DFT results

Task: estimate the GGA-PBE result for Au5K(10-10) surface (P6/mmm).
Answer: work function 3.23 eV

Q: What does HSE give for Bi2MgO6 (P42/mnm)?
A: The calculated band gap is 1.04 eV.
Experiment gives it a band gap of 1.61 eV (trirutile).

Task: estimate the r²SCAN result for PrRh2P2 (P4/nmm).
Answer: formation energy -1.21 eV per atom

Task: estimate the rev-vdW-DF2 result for WLiCsO4 (F-43m).
Answer: magnetic moment 0.00 μB per atom

Task: estimate the RPBE result for NiAcGe2(110) surface (Cmcm).
Answer: adsorption energy of O by RPBE -1.41 eV

Task: estimate the r²SCAN result for WS2–WSe2 alloy (30% WSe2) doped with Nb to 10^20.55 cm⁻³ and grown at 1100 °C, anion share 0.8 and a hydrogen partial pressure of 10^0 bar (remark: hydrogen from H2 or its compound with the anion, whichever gives it the lower chemical potential).
Answer: log10 of the holes per cm³ 20.55, acceptor level 0.101 eV, log10 of the solubility per cm³ 20.93 and supersaturation -0.277 eV

Q: What does a learned potential, on slabs that it relaxed and DFT didn't give for ErAuH (R-3m) (face: (0 0 1))?
A: The mean surface energy of the equilibrium shape, from slabs that a learned potential relaxed and DFT didn't is 1.08 J/m², the share of the equilibrium shape on its main form of face, from slabs that a learned potential relaxed and DFT didn't is 33 %, the flatness of the equilibrium shape, from slabs that a learned potential relaxed and DFT didn't is 1.01, the elongation of the equilibrium shape, from slabs that a learned potential relaxed and DFT didn't is 1, the sphericity of the equilibrium shape, from slabs that a learned potential relaxed and DFT didn't is 0.93 and the share of the equilibrium shape on {001}, from slabs that a learned potential relaxed and DFT didn't is 15 %.

Task: estimate the r²SCAN result for NiSbTe (P2_13).
Answer: magnetic moment 0.00 μB per atom